Simulation summary

Within LAK on r2SCAN geometries, an O atom (bonded to 2 In and 1 Zn; 3.89 Å from the defect) at interstitial H (charge +1; as a hydroxyl; nearest metals Zn at 2.7 Å, Zn at 2.7 Å, Zn at 2.7 Å, Zn at 3.5 Å and In at 3.8 Å) in low-density a-InGaZnO4 (ρ = 5.24 g/cm³) (remark: such values missed their lab check; a learned potential made the glass) is found to have a ¹⁷O C_Q of 4.54 MHz.